crystal; space group; method; remark; formation energy [eV atom⁻¹]; experiment
CaTi₂SnO₆; Fm-3m; MACE-MPA-0 (machine-learned potential); -; -2.79; -
Ge₅SiN₈; I-4; LAK; doubtful: it includes the strain energy of another functional's geometry; -0.27; -
PbSnPAs; R3m; AM05+SOC; doubtful: it includes the strain energy of another functional's geometry; 0.22; -
LaPt2B; P6222; SevenNet-l3i5 (machine-learned potential); -; -0.94; -
Zr2Nb2WRe; C2/m; DFT (PBEsol); -; -0.17; -
B6P; R-3m; r2SCAN meta-GGA; -; -0.33; "formation enthalpy = -129.7 kJ/mol (298 K, from white phosphorus; uncertainty up to 25 kcal/mol; assumed Debye temperature used, vapour equilibrium)"
Li₈S; Immm; DFT (PBEsol); -; -0.34; -
HfPtS₂Se₂; P2/m; rev-vdW-DF2; doubtful: it includes the strain energy of another functional's geometry; -0.92; -